Within PBEsol, AgKC₂N₂ (R-3m) is found to have a hole effective mass (harmonic mean over directions) of 2.606 m_0.